Calculated properties

formula & space group & theory & remark & B0 [GPa] \\
\hline
intermetallic Ti2VW3 & P4/mmm, tetragonal & MACE-MPA-0 (machine-learned potential) & - & 180 \\
silver iridium chloride (Ag2IrCl6) & R-3, rhombohedral & DFT (LDA) & - & 33 \\
intermetallic Zr2Co2Ag & Immm, orthorhombic & PET-OMat-S (machine-learned potential) & - & 135 \\
intermetallic Co2NiCu & P4mm, tetragonal & DFT-PBEsol & - & 216 \\
ScTiNi & Pnma & DFT (r2SCAN) & - & 113 \\
Ag2AuIn4 & C2/m & SevenNet-l3i5 (machine-learned potential) & doubtful: it relaxed to a cell whose proportions differ from the given one's by over 8% & 51 \\
Al6As5Sb & P3m1, trigonal & DFT (r2SCAN) & - & 71 \\
ordered Sc0.5In0.5N & P3m1, trigonal & SevenNet-l3i5 (machine-learned potential) & - & 100 \\
intermetallic HfZr4Zn & P4/mmm, tetragonal & DFT-PBEsol & - & 102 \\
AgScSe2 & P3m1 & PET-OMAD-S+D3(BJ) (machine-learned potential) & - & 71 \\
Y3Li4Ge4 & Immm & DFT-PBEsol & - & 66 \\
Rb2Li2ZrS4 & C222 & DFT-PBEsol & - & 19 \\